DFT-LDA predicts that VCrB2 in Amm2 (1 + 1 superlattice) has a calculated VBM–CBM gap of 0.00 eV.